Computed values

| Compound | Space group | Case | Method | Remark | Result |
|---|---|---|---|---|---|
| MoRh3Al2(110) | #123 | 6.1 Å film | MACE-MPA-0 (machine-learned potential) | - | γ_surf 2.10 J/m^2 |
| Cu2PS4(101) | #121 | 13.8 Å film | hybrid DFT (HSE06) | - | electron work function 6.26 eV |
| YPSe4 | #2 | - | DFT (LDA) | doubtful: it includes the strain energy of another functional's geometry | E_form -0.81 eV/atom |
| CuInSn(101) | #131 | 14.6 Å film | r2SCAN+SOC | - | electron work function 4.29 eV |
| SrCuBi(11-20) | #187 | 9.1 Å film | r2SCAN+rVV10+SOC | doubtful: it includes the strain energy of another functional's geometry | γ_surf 0.86 J/m^2 |
| CuC2N3 (copper(I) dicyanamide) | #63 | - | HSE06+D3(BJ) | - | computed largest gap near EF 3.763 eV; computed occupied-unoccupied gap 3.763 eV |
| Ca2Pt4ZnSn3 | #115 | neutral tin vacancy (4-fold site), 30-atom cell | DFT-PBEsol | - | density of states within about 0.4 eV of the Fermi energy 0.471 states/eV per atom |
| TaNb2C2(11-20) | #166 | 9.4 Å film | hybrid DFT (HSE06) | doubtful: it includes the strain energy of another functional's geometry | γ_surf 3.48 J/m^2 |
| LaCoPoO6 | #149 | neutral lanthanum self-interstitial, 27-atom cell | r2SCAN+rVV10 | doubtful: the run may have ended in a false, metastable or unconverged electronic or spin state | net spin magnetisation per cell 13 Bohr magnetons; maximum local spin moment 3.071 Bohr magnetons |
| IrRhZnAl(110) | #216 | 10.5 Å film | DFT-PBEsol | - | electron work function 4.90 eV |
| Ti3Mo2Pt | #65 | - | DFT-PBEsol | without LO-TO splitting | top zone-centre optical mode 324 cm⁻¹ |
| RuCoGaGe | #216 | silicon atom occupying a gallium lattice site, 1 in 8 | hybrid DFT (HSE06) | - | substitution energy 0.15 eV |
| Na2ZrGe2O7 | #2 | sulfur atom occupying an oxygen lattice site (site 4 of 7), 1 in 14 | evGW0@r2SCAN | - | computed largest gap near EF 6.164 eV; computed occupied-unoccupied gap 6.164 eV |
| ordered Mg0.25Cd0.75Te0.125S0.125Se0.75 | #1 | - | DFT-PBEsol | - | average volume per atom 28.0 Å³/atom |
| TiRu4Si2Ge | #47 | - | DFT-PBEsol | - | E_form -0.66 eV/atom |
| CdZn3SnO6 | #160 | neutral tin-on-zinc antisite (site 2 of 3), 33-atom cell | hybrid DFT (HSE06) | - | computed largest gap near EF 0.762 eV; computed occupied-unoccupied gap 0.762 eV |